Calculated properties

Task: estimate the DFT (PBEsol) result for Cu on the Pd site in RaPdO3 (No. 186) (substitution level 1/6) (remark: doubtful: the cell isn't fully relaxed).
Answer: net spin magnetic moment per cell 1 μ_B and max. atomic spin moment m_s 0.456 μ_B

Task: estimate the DFT (PBEsol) result for Rh on the Si site in cubic CaSiO3 perovskite (substitution level 1/8).
Answer: net spin magnetic moment per cell 1 μ_B and max. atomic spin moment m_s 0.432 μ_B

Task: estimate the DFT (PBEsol) result for neutral S on the Ag site in NaAgGa2S4 (No. 82) (supercell of 32 atoms).
Answer: net spin magnetic moment per cell 0.999 μ_B and max. atomic spin moment m_s 0.348 μ_B

Task: estimate the r2SCAN+D3(BJ) result for a neutral As vacancy (site 3 of 5) in InAl7P3As5 (Cm) (48-atom cell).
Answer: net spin magnetic moment per cell 1 μ_B and max. atomic spin moment m_s 0.090 μ_B

Q: What does optB88-vdW give for Ba substituting for K (site 2 of 2) in K2PbHgCl6 (R3) (1 in 6)?
A: The net spin magnetic moment per cell is 1 μ_B and the max. atomic spin moment m_s is 0.367 μ_B.

Task: estimate the DFT (r2SCAN) result for neutral Bi on the Br site in a sheet of BiSeBr (supercell of 36 atoms).
Answer: net spin magnetic moment per cell 2 μ_B

Task: estimate the DFT (r2SCAN) result for a neutral Sc vacancy defect (site 2 of 2) in YScN2 (No. 47) (supercell of 24 atoms) (remark: doubtful: the moment doesn't fit the electron count, so bands are partly filled on this k-mesh).
Answer: net spin magnetic moment per cell 2.75 μ_B and max. atomic spin moment m_s 0.339 μ_B

Task: estimate the AM05 result for In on the Cd site in CsKCd2Sb2 (No. 164) (substitution level 1/8) (remark: doubtful: the moment doesn't fit the electron count, so bands are partly filled on this k-mesh).
Answer: net spin magnetic moment per cell 0.555 μ_B and max. atomic spin moment m_s 0.089 μ_B